First-principles data

DFT-r2SCAN run on NaFe2O3 [P-1] finished: theoretical E_gap = 0.66 eV
r2SCAN+U run on La3MgNiO8Sr [Cm] (remark: the magnetic order is undecided) finished: highest magnetic moment on any atom = 0.89 μ_B, magnetic polarization J = 0.00 T, energy of the lowest non-ferromagnetic order relative to the ferromagnetic state = 0.0 meV per magnetic atom
DFT-HSE06 run on Bi2Br7Li7S3 [P3m1] finished: theoretical smallest valence-to-conduction band separation at the same k-point = 0.77 eV
the Bethe-Salpeter equation (on r2SCAN's bands) run on cristobalite-type boron orthophosphate finished: lowest singlet exciton binding energy from the Bethe–Salpeter equation = 1.356 eV, energy of the first bright exciton relative to the lowest singlet exciton = 625 meV, total oscillator strength of the lowest bright exciton = 0.13 per nm³, oscillator strength f of the lowest-energy bright exciton, maximized over light polarization = 0.4 per nm³, singlet–triplet energy gap ΔEST = 421.4 meV
DFT-r2SCAN run on IrTa3 [Pm-3n] finished: shear modulus = 136 GPa, Young's modulus = 348 GPa
DFT-r2SCAN run on Ag2Cs2F11 [Cm] finished: enthalpy of formation = -1.55 eV atom⁻¹
DFT-r2SCAN run on vysotskite (palladium monosulfide) finished: enthalpy of formation = -0.47 eV atom⁻¹ [measured: formation enthalpy -75 kJ/mol, or -0.389 eV/atom]
DFT-PBE run on ClHf3NO4 [P-3m1] finished: V/N = 13.8 Å³/atom